First-principles data

1. LaCoInO5 (space group P21/c): r2SCAN+U mass density 5.93 g cm⁻³, energy above the convex hull of competing phases 141 meV atom⁻¹